DFT results

## clean W(110) surface, reaction Hf(NMe2)4 → Hf(NMe2)3* + NMe2* (Hf(NMe2)4 = tetrakis(dimethylamido)hafnium) at a full inhibitor layer of tris(dimethylamino)(methyl)silane (bound by SiMe(NMe2)3 → SiC5H15N2* + C2H6N*; 1.3 per nm²), 1.48 nm² cell, gas at 10 Pa
transition-state theory on optB88-vdW//r²SCAN+rVV10 results
remark: not checked against measurements; the inhibitors move aside, over an unknown barrier; with estimated vibrations
log10 of the rate constant of the reaction from the adsorbed state in s⁻¹ (250 °C): -19.5

## clean Cu(111) surface, reaction Ru(EtCp)2 → Ru(EtCp)* + EtCp* (Ru(EtCp)2 = bis(ethylcyclopentadienyl)ruthenium) at a full inhibitor layer of butyltrihydroxysilane (bound by Si(nBu)(OH)3 → SiC4H11O3* + ½ H2; 5.4 per nm²), 1.48 nm² cell, gas at 10 Pa
transition-state theory on optB88-vdW//r²SCAN+rVV10 results
remark: not checked against measurements; a surface atom is drawn up, over an unknown barrier; from a constrained structure, not a true saddle; the reference layer relaxed to a lower form; with estimated vibrations
log10 of the rate constant of the reaction from the adsorbed state in s⁻¹ (250 °C): -26.5

## a-Si3N4 with 4.3 NH2/nm² and 4.3 NH/nm², reaction N-[C6H12BO2]* + Hf(NMe2)4 → N-Hf(NMe2)3* + [C6H12BO2]NMe2 (Hf(NMe2)4 = tetrakis(dimethylamido)hafnium) at a full inhibitor layer of pinacolborane (bound by HBpin + H* → BC6H12O2* + H2; 1.7 per nm²), less one molecule per cell,, 1.16 nm² cell, gas at 10 Pa
transition-state theory on optB88-vdW//r²SCAN+rVV10 results
remark: not checked against measurements; crowded by its periodic images; its edge-sharing tetrahedra may be unusually reactive; one patch of a glass that a learned potential made; the slab has a lower form; with estimated vibrations
log10 of the rate constant of the reaction from the adsorbed state in s⁻¹ (250 °C): -10.2

## model SiOCH: methylated a-SiO2, 2.8 Si-CH3 nm⁻², 1.4 OH nm⁻², reaction O-[C3H9Si]* + Al(iBu)3 → O-Al(iBu)2* + [C3H9Si]iBu (Al(iBu)3 = triisobutylaluminium) at a full inhibitor layer of (dimethylamino)trimethylsilane (bound by SiMe3(NMe2) + H* → SiC3H9* + C2H7N; 0.7 per nm²), 1.45 nm² cell, gas at 10 Pa
transition-state theory on ωB97M-V//r²SCAN+rVV10 results
remark: not checked against measurements; one patch of a glass that a learned potential made; the slab may have a lower form; with estimated vibrations
log10 of the rate constant of the reaction from the adsorbed state in s⁻¹ (250 °C): -5.6